Q: What does PBE give for ordered Ge2.5Si0.5N4 (F-43m, no. 216) (-3% biaxial strain in (001), no Poisson relaxation)?
A: The mean electron mass is 0.37 m_e.

Task: estimate the LDA result for PbZnSe2 (P3m1, no. 156).
Answer: mean electron mass 0.35 m_e

Task: estimate the PBEsol result for ordered Sr0.5Ca0.5O (Pnma, no. 62).
Answer: mean electron mass 0.41 m_e

Q: What does PBE+D3(BJ) give for ordered Ge1.5Si1.5N4 (C2, no. 5)?
A: The mean electron mass is 0.35 m_e.

Task: estimate the PBEsol result for ordered Ga0.2Al0.8P (R3m, no. 160).
Answer: mean electron mass 0.33 m_e

Task: estimate the PBE result for calcium carbonate (Pnma, no. 62) (+2.4% biaxial strain in (001), no Poisson relaxation).
Answer: mean electron mass 1.48 m_e

Q: What does PBEsol give for kalsilite (KAlSiO4) (P63) (-1% biaxial strain in the (11-20) plane)?
A: The mean electron mass is 0.48 m_e.

Task: estimate the rev-vdW-DF2 result for AlB2N3 (Amm2, no. 38).
Answer: mean electron mass 0.49 m_e

Q: What does SCAN give for SrHfSi3O9 (P-6c2, no. 188)?
A: The mean electron mass is 0.51 m_e.

Q: What does GLLB-SC give for Sn5ZnO6 (Pmm2) (+2% uniaxial strain along [010], other dimensions held)?
A: The mean electron mass is 0.45 m_e.

Q: What does PBE give for a two-dimensional crystal of SnSb2S2Te2 (in-plane ε_xx = ε_yy = +4%) (remark: doubtful: the gap is so narrow that the bands may be inverted)?
A: The mean electron mass is 0.22 m_e.

Q: What does PBEsol give for Y2Ga3AlN6 (P3m1)?
A: The mean electron mass is 0.34 m_e.

Task: estimate the PBE result for CdZnS2 (P-4m2).
Answer: mean electron mass 0.14 m_e

Task: estimate the rev-vdW-DF2 result for manganese(II) iodide (C2/m, no. 12) (+2.4% uniaxial strain parallel to [010]) (remark: doubtful).
Answer: mean electron mass 1.47 m_e

Q: What does PBE give for Sc2InAl3N6 (C2/m, no. 12) (remark: doubtful)?
A: The mean electron mass is 0.33 m_e.

Q: What does PBE+D3(BJ) give for antimony trisulfide (R-3m, no. 166) (remark: doubtful: the gap is so narrow that the bands may be inverted)?
A: The mean electron mass is 0.17 m_e.

Task: estimate the PBEsol result for hafnium germanate (C2/m, no. 12).
Answer: mean electron mass 0.48 m_e

Q: What does r2SCAN+rVV10 give for ordered ZnTe0.75S0.25 (Cm, no. 8)?
A: The mean electron mass is 0.17 m_e.

Task: estimate the LAK result for InBAsSb (R3m) (remark: doubtful: the gap is so narrow that the bands may be inverted).
Answer: mean electron mass 0.05 m_e

Q: What does PBEsol give for ordered Ga0.625Al0.375N (Cm, no. 8) (-2% uniaxial strain parallel to [001])?
A: The mean electron mass is 0.23 m_e.

Q: What does r2SCAN give for Ba3ZrTi2O9 (Pmm2, no. 25) ([100]–[010] shear strain: +1.12%) (remark: doubtful: the cell may not be fully relaxed)?
A: The mean electron mass is 0.81 m_e.

Q: What does GFN1-xTB (tight binding) give for γ-silicon nitride (Fd-3m, no. 227) ((001)-plane biaxial strain: +1.2%)?
A: The mean electron mass is 0.99 m_e.
As measured, Si3N4 (amorphous) has an electron mass of 0.5 m_e (film, approximate value).

Task: estimate the PBE result for ordered Cs0.5K0.5F (P4/mmm, no. 123).
Answer: mean electron mass 0.49 m_e

Task: estimate the PBE result for ordered Sn0.5Si0.5O2 (Ima2, no. 46).
Answer: mean electron mass 0.73 m_e

Task: estimate the r2SCAN result for Ba2SrHf3O9 (Pmm2, no. 25) (remark: doubtful).
Answer: mean electron mass 0.49 m_e

Q: What does SCAN give for lanthanum scandate (P3m1, no. 156) (same cell size and shape as LaLuO3)?
A: The mean electron mass is 1.70 m_e.

Task: estimate the MS2 result for ScGa2AlO6 (R3) (-2.25% biaxial strain in the (0001) plane).
Answer: mean electron mass 0.38 m_e

Task: estimate the PBE result for HfPtS4 (P2/m) (-1.2% biaxial strain in the (100) plane).
Answer: mean electron mass 0.43 m_e

Q: What does PBE give for Ga3LuO6 (Cm, no. 8)?
A: The mean electron mass is 0.29 m_e.

Q: What does MS2 give for AlPb2NbO6 (Pmm2, no. 25) (remark: doubtful)?
A: The mean electron mass is 0.74 m_e.

Q: What does GLLB-SC give for delafossite CuRhO2 (R-3m)?
A: The mean electron mass is 0.57 m_e.

Q: What does PBEsol give for As2Sb2S3Te3 (Cm)?
A: The mean electron mass is 0.14 m_e.